{"formula": "Ca5SrTe6", "sg": "C2/m, no. 12", "xc": "HSE06", "frequency of the lowest Γ-point optical mode (negative values denote imaginary frequencies) [cm-1]": 70.77}
{"formula": "Pt2CsSe3", "sg": "R-3m, no. 166", "xc": "PET-OMat-S (machine-learned potential)", "average volume per atom [Å³/atom]": 29.9}
{"formula": "GaHg3Sr", "sg": "I4mm, no. 107", "case": "on the lattice of SrZn3Ga", "xc": "HSE12", "N(E) within ~0.2 eV of EF [states/eV per atom]": 0.299}
{"formula": "GaN", "case": "+1.5% shear strain between [0001] and [1-100]", "experimental value": "GaN (P63mc): thermal conductivity = 2 W/(cm K) (single crystal, 1e+18 carriers per cm³, in the basal plane, 298 K, n-type, laser flash), thermal conductivity = 2 W/(cm K) (single crystal, 1e+18 carriers per cm³, along c, 298 K, n-type, laser flash); unstrained GaN (hexagonal, P63mc): thermal conductivity = 210 W/(m K)", "xc": "PET-OMAD-S (machine-learned potential)", "average lattice thermal conductivity at 300 K [W/(m·K)]": 206.3, "κL perpendicular to c at 300 K [W/(m·K)]": 207.4, "phonon thermal conductivity along the c-axis at 300 K [W/(m·K)]": 204.2, "average κL at 300 K (isotopically pure) [W/(m·K)]": 271.7}